{"formula": "Rb3Tb2YO6", "sg": "C2/m", "xc": "r2SCAN shifted to the HSE06 gap", "remark": "4f levels left out", "optical absorption edge at 1 μm⁻¹ (direct transitions only) [eV]": 5.23, "computed optical absorption onset relative to E_g [eV]": 0.15, "optical absorption edge at 10 μm⁻¹ (direct transitions only) [eV]": 5.55, "589 nm absorption coefficient due to k-conserving transitions [per μm]": 0.00, "η_max of an ideal 0.5 μm thick solar cell (direct transitions only) [%]": 0.0}
{"formula": "Mg3PdO2(BO3)2", "sg": "C2/m", "xc": "r2SCAN shifted to the HSE06 gap", "optical absorption edge at 1 μm⁻¹ (direct transitions only) [eV]": 3.07, "computed optical absorption onset relative to E_g [eV]": 0.13, "optical absorption edge at 10 μm⁻¹ (direct transitions only) [eV]": 3.12, "589 nm absorption coefficient due to k-conserving transitions [per μm]": 0.00, "η_max of an ideal 0.5 μm thick solar cell (direct transitions only) [%]": 3.6}
{"formula": "RbNiPS4", "sg": "I4/mcm", "xc": "r2SCAN+rVV10 shifted to the HSE06 gap", "optical absorption edge at 1 μm⁻¹ (direct transitions only) [eV]": 3.32, "computed optical absorption onset relative to E_g [eV]": 0.43, "optical absorption edge at 10 μm⁻¹ (direct transitions only) [eV]": 3.48, "589 nm absorption coefficient due to k-conserving transitions [per μm]": 0.00, "η_max of an ideal 0.5 μm thick solar cell (direct transitions only) [%]": 1.9}
{"formula": "Rb5NbO4F2", "sg": "Amm2", "xc": "r2SCAN shifted to the HSE06 gap", "optical absorption edge at 1 μm⁻¹ (direct transitions only) [eV]": 5.83, "computed optical absorption onset relative to E_g [eV]": 0.64, "optical absorption edge at 10 μm⁻¹ (direct transitions only) [eV]": 6.95, "589 nm absorption coefficient due to k-conserving transitions [per μm]": 0.00, "η_max of an ideal 0.5 μm thick solar cell (direct transitions only) [%]": 0.0}
{"formula": "K2Mg2InCl7", "sg": "I4/mmm", "xc": "r2SCAN+rVV10 shifted to the HSE06 gap", "optical absorption edge at 1 μm⁻¹ (direct transitions only) [eV]": 5.07, "computed optical absorption onset relative to E_g [eV]": 0.08, "optical absorption edge at 10 μm⁻¹ (direct transitions only) [eV]": 5.31, "589 nm absorption coefficient due to k-conserving transitions [per μm]": 0.00, "η_max of an ideal 0.5 μm thick solar cell (direct transitions only) [%]": 0.0}
{"formula": "KLaCr2O8", "sg": "P21/c", "xc": "r2SCAN shifted to the HSE06 gap", "optical absorption edge at 1 μm⁻¹ (direct transitions only) [eV]": 4.17, "computed optical absorption onset relative to E_g [eV]": 0.07, "optical absorption edge at 10 μm⁻¹ (direct transitions only) [eV]": 4.34, "589 nm absorption coefficient due to k-conserving transitions [per μm]": 0.00, "η_max of an ideal 0.5 μm thick solar cell (direct transitions only) [%]": 0.0}
{"formula": "Ba5Nb2O10", "sg": "Cmc21", "xc": "r2SCAN shifted to the HSE06 gap", "optical absorption edge at 1 μm⁻¹ (direct transitions only) [eV]": 4.35, "computed optical absorption onset relative to E_g [eV]": 0.18, "optical absorption edge at 10 μm⁻¹ (direct transitions only) [eV]": 5.21, "589 nm absorption coefficient due to k-conserving transitions [per μm]": 0.00, "η_max of an ideal 0.5 μm thick solar cell (direct transitions only) [%]": 0.0}
{"formula": "Sr2BiIn3O8", "sg": "R3m", "xc": "r2SCAN shifted to the HSE06 gap", "optical absorption edge at 1 μm⁻¹ (direct transitions only) [eV]": 3.55, "computed optical absorption onset relative to E_g [eV]": 0.03, "optical absorption edge at 10 μm⁻¹ (direct transitions only) [eV]": 4.09, "589 nm absorption coefficient due to k-conserving transitions [per μm]": 0.00, "η_max of an ideal 0.5 μm thick solar cell (direct transitions only) [%]": 1.0}
{"formula": "K6H4S", "sg": "Cmcm", "xc": "r2SCAN+rVV10 shifted to the HSE06 gap", "optical absorption edge at 1 μm⁻¹ (direct transitions only) [eV]": 4.11, "computed optical absorption onset relative to E_g [eV]": 0.65, "optical absorption edge at 10 μm⁻¹ (direct transitions only) [eV]": 4.27, "589 nm absorption coefficient due to k-conserving transitions [per μm]": 0.00, "η_max of an ideal 0.5 μm thick solar cell (direct transitions only) [%]": 0.7}
{"formula": "Ba2TbO3Cl", "sg": "P4/nmm", "xc": "r2SCAN shifted to the HSE06 gap", "remark": "4f levels left out", "optical absorption edge at 1 μm⁻¹ (direct transitions only) [eV]": 5.57, "computed optical absorption onset relative to E_g [eV]": 0.80, "optical absorption edge at 10 μm⁻¹ (direct transitions only) [eV]": 6.08, "589 nm absorption coefficient due to k-conserving transitions [per μm]": 0.00, "η_max of an ideal 0.5 μm thick solar cell (direct transitions only) [%]": 0.0}
{"formula": "TlNbTeO6", "sg": "Ima2", "xc": "r2SCAN shifted to the HSE06 gap", "optical absorption edge at 1 μm⁻¹ (direct transitions only) [eV]": 4.52, "computed optical absorption onset relative to E_g [eV]": 0.38, "optical absorption edge at 10 μm⁻¹ (direct transitions only) [eV]": 4.99, "589 nm absorption coefficient due to k-conserving transitions [per μm]": 0.00, "η_max of an ideal 0.5 μm thick solar cell (direct transitions only) [%]": 0.0}
{"formula": "C20H12ClFO2S", "sg": "P-1", "xc": "r2SCAN+rVV10 shifted to the HSE06 gap", "optical absorption edge at 1 μm⁻¹ (direct transitions only) [eV]": 3.31, "computed optical absorption onset relative to E_g [eV]": 0.10, "optical absorption edge at 10 μm⁻¹ (direct transitions only) [eV]": 3.33, "589 nm absorption coefficient due to k-conserving transitions [per μm]": 0.00, "η_max of an ideal 0.5 μm thick solar cell (direct transitions only) [%]": 2.1}
{"formula": "C14H20Cl4N2O4U", "sg": "P-1", "xc": "r2SCAN+rVV10 shifted to the HSE06 gap", "optical absorption edge at 1 μm⁻¹ (direct transitions only) [eV]": 4.24, "computed optical absorption onset relative to E_g [eV]": 0.21, "optical absorption edge at 10 μm⁻¹ (direct transitions only) [eV]": 4.89, "589 nm absorption coefficient due to k-conserving transitions [per μm]": 0.00, "η_max of an ideal 0.5 μm thick solar cell (direct transitions only) [%]": 0.0}
{"formula": "C15H14N2OS", "sg": "P-1", "xc": "r2SCAN+rVV10 shifted to the HSE06 gap", "optical absorption edge at 1 μm⁻¹ (direct transitions only) [eV]": 3.67, "computed optical absorption onset relative to E_g [eV]": 0.06, "optical absorption edge at 10 μm⁻¹ (direct transitions only) [eV]": 3.87, "589 nm absorption coefficient due to k-conserving transitions [per μm]": 0.00, "η_max of an ideal 0.5 μm thick solar cell (direct transitions only) [%]": 0.6}
{"formula": "BaBeH4", "sg": "P42/nmc", "xc": "r2SCAN shifted to the HSE06 gap", "optical absorption edge at 1 μm⁻¹ (direct transitions only) [eV]": 4.30, "computed optical absorption onset relative to E_g [eV]": 0.19, "optical absorption edge at 10 μm⁻¹ (direct transitions only) [eV]": 4.66, "589 nm absorption coefficient due to k-conserving transitions [per μm]": 0.00, "η_max of an ideal 0.5 μm thick solar cell (direct transitions only) [%]": 0.0}
{"formula": "C7H5BF2O3", "sg": "P21/c", "xc": "r2SCAN+rVV10 shifted to the HSE06 gap", "optical absorption edge at 1 μm⁻¹ (direct transitions only) [eV]": 3.55, "computed optical absorption onset relative to E_g [eV]": 0.15, "optical absorption edge at 10 μm⁻¹ (direct transitions only) [eV]": 3.61, "589 nm absorption coefficient due to k-conserving transitions [per μm]": 0.00, "η_max of an ideal 0.5 μm thick solar cell (direct transitions only) [%]": 1.0}